Calculated properties

tellurium trioxide (No. 182), neutral Te vacancy defect (Vac_Te), in the oxygen-rich limit, using a cell of 48 atoms by DFT (LDA) (remark: doubtful: it includes the strain energy of another functional's geometry) => formation energy 8.83 eV
CoGaNbRh (No. 119) by DFT-r2SCAN => formation energy -0.43 eV per atom